Al replacing In (AlIn) in ZnInGaO4 (R3m) (ordered structure, neutral defects at 1 × 10²⁰ cm⁻³, 300 K, RTA) was studied in r2SCAN + T-matrix and Boltzmann transport (remark: this method missed its lab check; the real, disordered material conducts heat much less well), where its phonon mean free path at 50% cumulative thermal conductivity equals 170 nm.